Crystal & System & Method & Remark & Result \\
\hline
alpha-quartz O$_2$Si & oxygen monovacancy paired with carbon at the silicon position & HSE06 & some electrons of C_Si–v_O(-3) may be the host's own; C_Si–v_O(-3) may not be converged; some electrons of C_Si(-2) may be the host's own; the host may rearrange around C_Si(-2) & binding energy E$_b$ (C$_{\mathrm{Si}}$[2−] + V$_{\mathrm{O}}$[−] → (C$_{\mathrm{Si}}$-V$_{\mathrm{O}}$)[3−], positive means attraction) 1.63 eV \\
α-Al$_2$O$_3$ & oxygen monovacancy paired with hafnium at the aluminum position & HSE06 & some electrons of Hf_Al(-2) may be the host's own & binding energy E$_b$ (n-type limit, E$_F$ = E$_c$, positive means attraction) 3.34 eV \\